Simulation summary

* HCO on the Ru(10-15) surface at a 2,4-dimethylpentadienyl precoverage of 1.2 nm⁻², 1.69 nm² cell, dmpd: 2,4-dimethylpentadienyl: RPBE//rev-vdW-DF2 (remark: the same calculation in rev-vdW-DF2 missed its lab check on clean surfaces; the clean surface's cell may differ in width) adsorption energy difference from the bare surface (positive if weaker) -0.03 eV